Formula, System, Functional, Remark, Result
H at an interstitial site in amorphous In-Ga oxide (In:Ga = 1:1 at. ratio), averaged across samples, HSE06 (relaxed in HSE06) + transition-state theory with r²SCAN prefactors, "a learned potential made the glass; the activation energy is too high, to judge by measurements", lg(D / cm² s⁻¹) at 100 °C for q = +1 -20.2; lg(D / cm² s⁻¹) at 200 °C for q = +1 -16.1; lg(D / cm² s⁻¹) at 300 °C for q = +1 -13.4; lg(D / cm² s⁻¹) at 400 °C for q = +1 -11.6
H at an interstitial site in amorphous In-Ga oxide (In:Ga = 2:1 at. ratio), "simulation cell of 180 atoms, sample ID 7", DD-PBE0 + transition-state theory with r²SCAN prefactors, "a learned potential made the glass; the activation energy is too high, to judge by measurements", lg(D / cm² s⁻¹) at 100 °C for q = +1 -20.3; lg(D / cm² s⁻¹) at 200 °C for q = +1 -16.2; lg(D / cm² s⁻¹) at 300 °C for q = +1 -13.5; lg(D / cm² s⁻¹) at 400 °C for q = +1 -11.7
H at an interstitial site in amorphous In-Ga oxide (In:Ga = 1:5 at. ratio), "simulation cell of 180 atoms, sample ID 1", HSE06 + transition-state theory with r²SCAN prefactors, "a learned potential made the glass; the activation energy is too high, to judge by measurements", lg(D / cm² s⁻¹) at 100 °C for q = +1 -20.4; lg(D / cm² s⁻¹) at 200 °C for q = +1 -16.4; lg(D / cm² s⁻¹) at 300 °C for q = +1 -13.7; lg(D / cm² s⁻¹) at 400 °C for q = +1 -11.9
O-site vacancy in 1:1 In:Zn amorphous oxide (cation atomic ratio), "simulation cell of 162 atoms, sample ID 6", HISS + transition-state theory with r²SCAN prefactors, a learned potential made the glass; not checked against measurements, lg(D / cm² s⁻¹) at 100 °C for q = +2 -18.1; lg(D / cm² s⁻¹) at 200 °C for q = +2 -14.7; lg(D / cm² s⁻¹) at 300 °C for q = +2 -12.5; lg(D / cm² s⁻¹) at 400 °C for q = +2 -11.0
V_O in amorphous In-Ga-Zn-O (In:Ga:Zn = 5:1:3 at. ratio), averaged across samples, DD-PBE0 + transition-state theory with r²SCAN prefactors, a learned potential made the glass; not checked against measurements, "log₁₀ D_eff (cm² s⁻¹) at 100 °C, accounting for trapping in charge state 0, with the Fermi level at the conduction-band minimum -20.3; log₁₀ D_eff (cm² s⁻¹) at 200 °C, accounting for trapping in charge state 0, with the Fermi level at the conduction-band minimum -16.3; log₁₀ D_eff (cm² s⁻¹) at 300 °C, accounting for trapping in charge state 0, with the Fermi level at the conduction-band minimum -13.7; log₁₀ D_eff (cm² s⁻¹) at 400 °C, accounting for trapping in charge state 0, with the Fermi level at the conduction-band minimum -11.9"
an O vacancy in amorphous In-Ga-Zn oxide (In:Ga:Zn = 4:2:3), 168-atom sample no. 6, HSE06 + transition-state theory with r²SCAN prefactors, a learned potential made the glass; not checked against measurements; corrected for the glass's own relaxation, lg(D / cm² s⁻¹) at 100 °C for q = +2 -17.6; lg(D / cm² s⁻¹) at 200 °C for q = +2 -13.9; lg(D / cm² s⁻¹) at 300 °C for q = +2 -11.7; lg(D / cm² s⁻¹) at 400 °C for q = +2 -10.2
an O vacancy in amorphous InGaZnO4, 168-atom sample no. 2, DD-PBE0 + transition-state theory with r²SCAN prefactors, a learned potential made the glass; not checked against measurements, lg(D / cm² s⁻¹) at 100 °C for q = +2 -17.7; lg(D / cm² s⁻¹) at 200 °C for q = +2 -14.4; lg(D / cm² s⁻¹) at 300 °C for q = +2 -12.2; lg(D / cm² s⁻¹) at 400 °C for q = +2 -10.7
hydrogen interstitial (H_i) in a-In-Ga-Zn-O with In:Ga:Zn = 1:1:4, "simulation cell of 156 atoms, sample ID 1", r²SCAN + transition-state theory, "a learned potential made the glass; the activation energy is too high, to judge by measurements", lg(D / cm² s⁻¹) at 100 °C for q = +1 -15.8; lg(D / cm² s⁻¹) at 200 °C for q = +1 -12.8; lg(D / cm² s⁻¹) at 300 °C for q = +1 -10.7; lg(D / cm² s⁻¹) at 400 °C for q = +1 -9.3
hydrogen interstitial (H_i) in a-In-Ga-Zn-O with In:Ga:Zn = 10:1:1, "simulation cell of 177 atoms, sample ID 3", r²SCAN + transition-state theory, "a learned potential made the glass; the activation energy is too high, to judge by measurements", lg(D / cm² s⁻¹) at 100 °C for q = +1 -17.5; lg(D / cm² s⁻¹) at 200 °C for q = +1 -14.0; lg(D / cm² s⁻¹) at 300 °C for q = +1 -11.8; lg(D / cm² s⁻¹) at 400 °C for q = +1 -10.3
interstitial H in amorphous Ga-Zn oxide (Ga:Zn = 5:1), 174-atom sample no. 4, HSE06 + transition-state theory with r²SCAN prefactors, "a learned potential made the glass; the activation energy is too high, to judge by measurements", "log₁₀ D_eff (cm² s⁻¹) at 100 °C, accounting for trapping in charge state -1, with the Fermi level at the conduction-band minimum -22.3; log₁₀ D_eff (cm² s⁻¹) at 200 °C, accounting for trapping in charge state -1, with the Fermi level at the conduction-band minimum -17.7; log₁₀ D_eff (cm² s⁻¹) at 300 °C, accounting for trapping in charge state -1, with the Fermi level at the conduction-band minimum -14.8; log₁₀ D_eff (cm² s⁻¹) at 400 °C, accounting for trapping in charge state -1, with the Fermi level at the conduction-band minimum -12.7"
H at an interstitial site in amorphous Ga-Zn oxide (Ga:Zn = 1:2 at. ratio), "simulation cell of 156 atoms, sample ID 6", r²SCAN + transition-state theory, "a learned potential made the glass; the activation energy is too high, to judge by measurements; a lower path may be missing", lg(D / cm² s⁻¹) at 100 °C for q = +1 -16.3; lg(D / cm² s⁻¹) at 200 °C for q = +1 -13.0; lg(D / cm² s⁻¹) at 300 °C for q = +1 -10.8; lg(D / cm² s⁻¹) at 400 °C for q = +1 -9.3
an O vacancy in amorphous In-Ga-Zn oxide (In:Ga:Zn = 1:3:6), 154-atom sample no. 2, HSE06 + transition-state theory with r²SCAN prefactors, a learned potential made the glass; not checked against measurements; corrected for the glass's own relaxation, lg(D / cm² s⁻¹) at 100 °C for q = +2 -25.3; lg(D / cm² s⁻¹) at 200 °C for q = +2 -20.1; lg(D / cm² s⁻¹) at 300 °C for q = +2 -16.7; lg(D / cm² s⁻¹) at 400 °C for q = +2 -14.4